Calculated properties

[BLYP] ordered K₁.₅Na₀.₅S₂O₅ in Pm (remark: doubtful: it includes the strain energy of another functional's geometry): energy of mixing from K2S2O5 and Na2S2O5 in the P21/m structure = 7.682 meV/atom